First-principles data

- amorphous Ta2O5–SiO2 (81.8 mol% Ta2O5, 18.2 mol% SiO2): r2SCAN+rVV10 (remark: a learned potential made the glass) harmonic heat capacity (500 K) 0.366 J/(g K), harmonic heat capacity (600 K) 0.380 J/(g K)
- amorphous SiO2–P2O5 (90.1 mol% SiO2, 9.9 mol% P2O5): r2SCAN+rVV10 (remark: a learned potential made the glass) harmonic heat capacity (500 K) 0.965 J/(g K), harmonic heat capacity (600 K) 1.03 J/(g K)
- amorphous Ge39Sb23S38 (at.%): r2SCAN+rVV10 (remark: a learned potential made the glass) harmonic heat capacity (100 K) 0.226 J/(g K), harmonic heat capacity (150 K) 0.281 J/(g K), harmonic heat capacity (200 K) 0.311 J/(g K), harmonic heat capacity (250 K) 0.327 J/(g K), harmonic heat capacity (300 K) 0.338 J/(g K), harmonic heat capacity (400 K) 0.349 J/(g K)
- amorphous Al67Si16Ba12Sr5 oxide: r2SCAN+rVV10 (remark: a learned potential made the glass) harmonic heat capacity (100 K) 0.225 J/(g K), harmonic heat capacity (150 K) 0.350 J/(g K), harmonic heat capacity (200 K) 0.456 J/(g K), harmonic heat capacity (250 K) 0.543 J/(g K), harmonic heat capacity (300 K) 0.613 J/(g K), harmonic heat capacity (400 K) 0.711 J/(g K)
- amorphous Si50H33N17 (1.855 g/cm3): r2SCAN+rVV10 (remark: a learned potential made the glass) harmonic heat capacity (100 K) 0.306 J/(g K), harmonic heat capacity (150 K) 0.484 J/(g K), harmonic heat capacity (200 K) 0.637 J/(g K), harmonic heat capacity (250 K) 0.762 J/(g K), harmonic heat capacity (300 K) 0.864 J/(g K), harmonic heat capacity (400 K) 1.01 J/(g K)
- amorphous Fe52Co30Hf18: r²SCAN (remark: a learned potential made the glass) harmonic heat capacity (500 K) 0.308 J/(g K), harmonic heat capacity (600 K) 0.311 J/(g K)
- amorphous Cu55Zr16Co13B16 (at.%): r²SCAN (remark: a learned potential made the glass) harmonic heat capacity (500 K) 0.404 J/(g K), harmonic heat capacity (600 K) 0.409 J/(g K)
- amorphous (Ga2O3)0.32(In2O3)0.242(GeO2)0.234(SnO2)0.203: r2SCAN+rVV10 (remark: a learned potential made the glass) harmonic heat capacity (500 K) 0.502 J/(g K), harmonic heat capacity (600 K) 0.519 J/(g K)
- amorphous Sn5Ge26As19Te50 (at.%): r2SCAN+rVV10 (remark: a learned potential made the glass) harmonic heat capacity (100 K) 0.186 J/(g K), harmonic heat capacity (150 K) 0.213 J/(g K), harmonic heat capacity (200 K) 0.225 J/(g K), harmonic heat capacity (250 K) 0.231 J/(g K), harmonic heat capacity (300 K) 0.234 J/(g K), harmonic heat capacity (400 K) 0.238 J/(g K)
- amorphous Ni60Co24B16 (at.%): r²SCAN (remark: a learned potential made the glass) harmonic heat capacity (500 K) 0.464 J/(g K), harmonic heat capacity (600 K) 0.471 J/(g K)
- amorphous Sc49Zr30Hf21 oxide: r2SCAN+rVV10 (remark: a learned potential made the glass) harmonic heat capacity (500 K) 0.536 J/(g K), harmonic heat capacity (600 K) 0.554 J/(g K)
- amorphous SiO2–BaO (83 mol% SiO2, 17 mol% BaO): r2SCAN+rVV10 (remark: a learned potential made the glass) harmonic heat capacity (500 K) 0.742 J/(g K), harmonic heat capacity (600 K) 0.787 J/(g K)
- amorphous La74Al20Zr6 oxide: r2SCAN+rVV10 (remark: a learned potential made the glass) harmonic heat capacity (100 K) 0.181 J/(g K), harmonic heat capacity (150 K) 0.256 J/(g K), harmonic heat capacity (200 K) 0.308 J/(g K), harmonic heat capacity (250 K) 0.345 J/(g K), harmonic heat capacity (300 K) 0.370 J/(g K), harmonic heat capacity (400 K) 0.401 J/(g K)
- amorphous (Al2O3)0.277(K2O)0.182(CaO)0.307(SiO2)0.234: r2SCAN+rVV10 (remark: a learned potential made the glass) harmonic heat capacity (100 K) 0.323 J/(g K), harmonic heat capacity (150 K) 0.472 J/(g K), harmonic heat capacity (200 K) 0.587 J/(g K), harmonic heat capacity (250 K) 0.677 J/(g K), harmonic heat capacity (300 K) 0.748 J/(g K), harmonic heat capacity (400 K) 0.846 J/(g K)
- amorphous Ge32As13Se55: r2SCAN+rVV10 (remark: a learned potential made the glass) harmonic heat capacity (500 K) 0.320 J/(g K), harmonic heat capacity (600 K) 0.322 J/(g K)
- amorphous Si0.51B0.25Zr0.24O1.27N0.4: r2SCAN+rVV10 (remark: a learned potential made the glass) harmonic heat capacity (500 K) 0.810 J/(g K), harmonic heat capacity (600 K) 0.862 J/(g K)
- amorphous (Al2O3)0.73(Ta2O5)0.27: r2SCAN+rVV10 (remark: a learned potential made the glass) harmonic heat capacity (500 K) 0.604 J/(g K), harmonic heat capacity (600 K) 0.634 J/(g K)
- amorphous Fe77B23 (at.%): r²SCAN (remark: a learned potential made the glass) harmonic heat capacity (500 K) 0.512 J/(g K), harmonic heat capacity (600 K) 0.522 J/(g K)
- amorphous As38Sb23Te39: r2SCAN+rVV10 (remark: a learned potential made the glass) harmonic heat capacity (100 K) 0.183 J/(g K), harmonic heat capacity (150 K) 0.208 J/(g K), harmonic heat capacity (200 K) 0.219 J/(g K), harmonic heat capacity (250 K) 0.224 J/(g K), harmonic heat capacity (300 K) 0.227 J/(g K), harmonic heat capacity (400 K) 0.230 J/(g K)
- amorphous (GeO2)0.359(TiO2)0.293(SiO2)0.261(Ta2O5)0.087: r2SCAN+rVV10 (remark: a learned potential made the glass) harmonic heat capacity (100 K) 0.204 J/(g K), harmonic heat capacity (150 K) 0.303 J/(g K), harmonic heat capacity (200 K) 0.382 J/(g K), harmonic heat capacity (250 K) 0.445 J/(g K), harmonic heat capacity (300 K) 0.496 J/(g K), harmonic heat capacity (400 K) 0.566 J/(g K)
- amorphous Zn64Sn31Ga5 oxide: r2SCAN+rVV10 (remark: a learned potential made the glass) harmonic heat capacity (100 K) 0.199 J/(g K), harmonic heat capacity (150 K) 0.288 J/(g K), harmonic heat capacity (200 K) 0.356 J/(g K), harmonic heat capacity (250 K) 0.405 J/(g K), harmonic heat capacity (300 K) 0.441 J/(g K), harmonic heat capacity (400 K) 0.485 J/(g K)
- amorphous B45N45H10 (3.070 g/cm3): r2SCAN+rVV10 (remark: a learned potential made the glass; the glass is under strong stress) harmonic heat capacity (500 K) 1.35 J/(g K), harmonic heat capacity (600 K) 1.53 J/(g K)
- amorphous In17Si22Te61 (at.%): r2SCAN+rVV10 (remark: a learned potential made the glass) harmonic heat capacity (100 K) 0.172 J/(g K), harmonic heat capacity (150 K) 0.198 J/(g K), harmonic heat capacity (200 K) 0.213 J/(g K), harmonic heat capacity (250 K) 0.222 J/(g K), harmonic heat capacity (300 K) 0.227 J/(g K), harmonic heat capacity (400 K) 0.233 J/(g K)
- amorphous Ge33Te8Se59 (at.%): r2SCAN+rVV10 (remark: a learned potential made the glass) harmonic heat capacity (500 K) 0.302 J/(g K), harmonic heat capacity (600 K) 0.304 J/(g K)